First-principles data

At the r2SCAN+rVV10//rev-vdW-DF2 level, dissociation of adsorbed SiBr2I2 into SiBr2I* and I* on Si-terminated NbSi2(10-12) (remark: not checked against measurements) shows a ΔrE for separately adsorbed species of -1.69 eV.

At the rev-vdW-DF2//r2SCAN+rVV10 level, the reaction Zn(NMe3)2* + 2 Cl* → Zn vacancy + ZnCl2(NMe3)2(g) at a top Zn atom (originally bonded to 4 Cl) on (100) crystal face of the δ form of ZnCl2 (1.82 nm² surface cell) (remark: not checked against measurements; a state may be metastable; includes a rearrangement of the surface) shows an energy to desorb the etch product of 1.35 eV.

At the PBE0-D3(BJ)//ωB97X-D3(BJ) level, the reactant-complex minimum on the gas-phase potential energy surface for the oxidative addition NiCl2 + NH3 → NiH(NH2)Cl2 (triplet multiplicity) (remark: not checked against measurements) shows a 298 K enthalpy referenced to the isolated reactants of -123.2 kJ/mol.

At the optB88-vdW//r2SCAN+rVV10 level, the reaction MoO2Cl2 → MoO2Cl* + Cl* at a full inhibitor layer of HCOOH (bound by HCOOH → CHO2* + ½ H2; 7.2 per nm²) on bare Mo(110) (1.54 nm² cell) (remark: not checked against measurements; the top may be a constrained point on the way into the layer) shows an ETS relative to the separated reactants of 0.75 eV.

According to PBEsol + Boltzmann transport with a constant mean free path, half-Heusler MgNiSb (r2SCAN-optimized geometry) (remark: the same calculation in r2SCAN missed its lab check) has a Hall carrier concentration nH at 295 K (from the magnitude of the mean RH) of 3.01 ×10²² cm⁻³ and a Hall mobility μH at 295 K per nanometer of mean free path of 1.99 cm²/Vs.

At the DD-PBE0 on HSE06 geometries level, the F_i–Zn_Si complex in diamond cubic Si in Fd-3m (charge +1, spin 1, about Cs symmetry, nucleus: Si with 3 Si at 2.32 to 2.34 Å and 1 Zn at 2.42 Å, 4.2 Å from the atom with the most spin, mean of 2 alike) (remark: the ground state is unsure; not fully relaxed; sensitive to the k-mesh) shows a local spin population from Voronoi analysis of 0.196 electrons.

According to B2GP-PLYP-D3(BJ)//ωB97X-D3(BJ), the gas-phase dissociative ionization e⁻ + AlMe2(nBu) → AlMe(nBu) + CH3⁺ + 2 e⁻ (remark: not checked against measurements) has a thermochemical threshold at 0 K of 13.24 eV.

At the B3LYP-D4/C-PCM level, the intermediate in the aqueous oxidation of the Si-Si bond of Si(OH)3-SiH2BH3⁻ (a cluster model of boron-doped silicon) by H2O2 (3 further explicit waters, etchant at 1 mol/L, multistep oxidation; at this point: adduct) shows a Si-Si bond distance (bond to the leaving group) of 2.372 Å.

At the r2SCAN level, SiGe (F-43m) with 6.25% of the Si atoms replaced by Pb (1.5×10²¹ cm⁻³) (ordered alloy supercell, periodic charge-neutral doping, pristine r2SCAN lattice constants) (remark: not checked against measurements) shows an average linear lattice expansion if the cell were free to relax of 0.772 %, a ratio of linear lattice strain to dopant concentration, ε/N of 5.27 Å3 and a calculated band gap change due to dopant-induced lattice strain alone of 0.036 eV.

According to r2SCAN+rVV10//rev-vdW-DF2, C2H2* → 2 CH* on Si-precovered Rh(111) (15.9 Si/nm²) (surface cell area 1.01 nm²) (remark: not checked against measurements; the slab's lower magnetic state isn't used) has a ΔrE for separately adsorbed species of -0.64 eV.

At the PBEsol + Landauer transport level, the B impurity in the coherent twin boundary (Σ3 [1-10](111) symmetric tilt) of FCC Ir (interstitial solute, N/A = 1.3 nm⁻²) (remark: the same calculation in r2SCAN missed its lab check on pure metals' clean boundaries; the solute hardly binds there; the solute's site lies off the boundary plane; may not be converged) shows an excess specific resistance relative to the clean boundary of 0.0296 fΩ m², a specific resistance of 0.126 fΩ m², an electron reflection coefficient R (mean) of 19.4 % and an area-normalized Landauer conductance of 1.542 ×10¹⁵ S/m².

At the a collision-limit estimate on CCSD(T)//PBE0-D3(BJ) level, the gas-phase reaction ZrEt(NMe2)3 → ZrEt(NMe2)2 + NMe2 (remark: not checked against measurements) shows an upper bound on log10(k∞/s⁻¹) at 200 °C of -22.7, an upper bound on log10(k∞/s⁻¹) at 300 °C of -15.3 and an upper bound on log10(k∞/s⁻¹) at 400 °C of -10.1.

According to LAK on r2SCAN geometries, an O atom (bonded to 3 In and 1 Zn; 2.47 Å from the defect) at interstitial H (charge -1; as a hydroxyl; nearest metals Zn at 2.2 Å, In at 2.5 Å, In at 2.7 Å, Ga at 3.3 Å and Ga at 3.3 Å) in non-crystalline In–Ga–Zn oxide with [In]:[Ga]:[Zn] = 3:1:2 (remark: such values missed their lab check; a learned potential made the glass; the structure isn't a minimum in HSE06; it may ionize in a larger cell; metals trap two of the electrons, and in HSE06 such forms are almost never as stable as charge +1; includes a lasting rearrangement of the glass) has a ¹⁷O quadrupolar coupling constant C_Q of 1.82 MHz.

According to PBE0-D3(BJ)/SMD//B3LYP-D4, Sn–O bond cleavage in Sn(OH)3-OSn(OH)3 (a cluster model of SnO2) by F⁻ in aqueous solution (extra explicit H2O: 3, etchant: 1 mol/L, path: alternative to lowest found, mechanism: metal binds incoming group first) (remark: this method missed its lab check; the metal has fewer neighbors than in many solids, so may react far more easily than its film; the metal may hold too few waters; ωB97M-V's barriers on metals are below measured ones; forms with a further bridge, which can be much lower, were left out) has an effective activation Gibbs energy at 25 °C (maximum rise above the lowest preceding minimum, reactants included) of 45.8 kJ/mol.

At the PBEsol level, a cluster of 6 W atoms on a MoTe2 monolayer (adsorption only, no surface reaction) (remark: the same calculation in r2SCAN+rVV10 missed its lab check; rests on an intact structure that is metastable against reacting with the surface) shows an energy of the heaped or upright form less the flat-lying form of -3.04 eV.

According to transition-state theory with Eckart tunneling on ωB97M-V//ωB97X-D3(BJ), the gas-phase reaction Ru(chd)(CO)2 + Si(OH)(NH2)3 → RuH(OSi(NH2)3)(chd)(CO)2 (second reactant: a molecular model of a silanol on nitride; surface modeled: silicon nitride; chd: 1,3-cyclohexadiene) (remark: not checked against measurements; part of the path wasn't followed, so the barrier may be higher) has a log10 of the per-collision reaction probability at 100 °C in the high-pressure limit of -17.3, a log10 of the per-collision reaction probability at 200 °C in the high-pressure limit of -15.2, a log10 of the per-collision reaction probability at 300 °C in the high-pressure limit of -13.8 and a log10 of the per-collision reaction probability at 400 °C in the high-pressure limit of -12.8.